DFT results

SiH3(NMe2) adsorbed on amorphous SiO2 with 4.1 Si-CH3 per nm², molecular adsorption, coverage 0.69 nm⁻² by r²SCAN+rVV10 (remark: one small patch, and a learned potential made the glass) -> E_def,surf 0.01 eV, deformation energy of the adsorbate 0.01 eV, adsorbate-slab interaction energy, excluding deformation energies -0.52 eV, Ec^nl contribution to E_ads -0.33 eV